* V2C(110) (ζ-Fe2N structure)/Nb(110) interface: r²SCAN+rVV10 work of separation 4.62 J/m², work of adhesion (at most twice the metal's surface energy) 4.62 J/m², contact angle 30 degrees, spacing 1.59 Å
* I41/amd Zr9S2(101) on Pnma Ni2Si(001): r²SCAN+rVV10 work of separation 4.32 J/m², shortest distance across 2.33 Å, contact potential -1.22 eV
* SiB3(010)/Ba2CaWO6(112): r²SCAN+rVV10 work of separation 2.15 J/m², shortest distance across 1.67 Å, interface dipole 1.66 eV
* Ba2Nb5O9(001)/NdB6(111): r²SCAN+rVV10 work of separation 1.01 J/m², shortest distance across 2.37 Å, contact potential -0.96 eV